First-principles data

| Formula | Space group | Case | Functional | Remark | Result |
|---|---|---|---|---|---|
| tetragonal Hf₂IrCo₂(100) | P4/mbm, No. 127 | 9.9 Å film | DFT-r2SCAN | - | spin polarization around the Fermi energy 2.78 %; largest local spin magnetic moment μ_spin 2.047 μ_B |
| orthorhombic ScTiNi(001) | Pnma, No. 62 | 11.0 Å film | r2SCAN+rVV10 | - | computed E_gap 0.0 eV |
| monoclinic Cs₂RbI₃Br₆ | C2/m, No. 12 | - | PET-OMat-S (machine-learned potential) | - | formation energy from the elements -1.1 eV/atom |
| hexagonal Mg₆Y₆Rh₂Ag₂ZnAu | P6̄, No. 174 | - | DFT-PBEsol | - | volume 22 Å³ per atom |
| tetragonal TaV₂Co₅(100) | I4/mmm, No. 139 | 7.2 Å film | DFT-HSE06 | doubtful: it includes the strain energy of another functional's geometry | surface formation energy 3.3 J/m² |
| trigonal Pd₇Au₂ | P3̄1m, No. 162 | Pd(Au)× center, 27-atom cell, Au-rich | MACE-MPA-0 (machine-learned potential) | - | E_f 0.2 eV |
| cubic AgInBi | F4̄3m, No. 216 | - | r2SCAN+SOC | doubtful | mean density of states in a window of roughly ±0.2 eV centred on EF 0.509 states/eV per atom; Fermi-surface average of vF 8.154 10⁵ m/s |
| tetragonal FrLiWO₄ | I4̄, No. 82 | Cd(Li) center, 1 in 4 | DFT-r2SCAN | - | lattice parameter a 6.052 Å; lattice parameter c 8.534 Å; ⟨d⟩ from the doped site to its 4 NNs 2.337 Å; volume change per atom 4.299 % |
| monoclinic YCuSe₂ | P2₁/c, No. 14 | Sc(Y) center, 1 in 8 | DFT-HSE06 | - | lattice parameter a 6.626 Å; b lattice parameter 7.260 Å; lattice parameter c 7.018 Å; ⟨d⟩ from the doped site to its 11 NNs 3.068 Å; volume change per atom -1.119 % |
| AgZn2GaO4 | I-42m | Co substituting for Ag, 1 in 4 | optB88-vdW | doubtful: it includes the strain energy of another functional's geometry | ΔE_sub 0.2 eV |
| cubic YGaF₆(001) | Fm3̄m, No. 225 | 16.2 Å film | DFT-HSE06 | - | average nearest-neighbor distance ⟨dNN⟩ 1.918 Å; film thickness (nucleus to nucleus) 15.98 Å; minimum interatomic distance 1.759 Å |
| thenardite-type Cd₂SiO₄(001) | - | 11.8 Å film | DFT-HSE06 | - | surface formation energy 0.8 J/m² |
| HfZrCTe | P-3m1 | neutral Te-on-Hf antisite, 32-atom cell, from the pure elements | DFT-HSE06 | doubtful: it includes the strain energy of another functional's geometry | E_f 6.1 eV |
| trigonal NaLiTeF₆ | P312, No. 149 | - | DFT (LDA) | doubtful: the cell and its end members may not have kept one structure | enthalpy of mixing ΔH_mix from the P312 end members Li₂TeF₆ and Na₂TeF₆ 24.87 meV per atom |
| MnNiCu2 | I-4m2 | (100) surface, 3.6 Å film | DFT-r2SCAN | - | net magnetization 1.2 μB per atom |
| trigonal Hf₅S₂Se₆Te₂ | P3m1, No. 156 | V(Se)× center (site 1 of 6), 45-atom cell, from the pure elements | HSE06+D3(BJ) | doubtful: it includes the strain energy of another functional's geometry | E_f 4.6 eV |